First-principles data

Crystal	Space group	Case	Functional	Calculated bandgap [eV]
AuCaAs	-	(11-20) thin film, about 11 Å thick (on the ordered crystal's own axes), with Sb for the outermost As	HSE06	0.00
In2Mg2Ca3	Immm	(100) face, 9.3 Å film	HSE06	0.00
Al4Cu3Co	P4/mmm	(110) face, 6.2 Å film	HSE06	0.00
Zn2MgSe2Te	Imm2	-	HISS	2.53
ordered In0.75Al0.25Sb	P3m1	(11-20) face, 11.3 Å film	MS-B86bl	1.02
Pd4Te	P-421c	(101) face, 7.9 Å film	LDA (VWN)	0.00
Pb3Sn2SeTe4	I4/mmm	(001) surface, 15.8 Å film	HSE06	0.68
TaPd3	-	(10-10) film, about 14 Å thick ({10-10} on the underlying hexagonal axes), with Pt for the outermost Pd	HSE06	0.00